Calculated properties

crystal	symmetry	method	calculated energy gap [eV]
Li3CuAl2O4F2	R-3m	HSE	4.1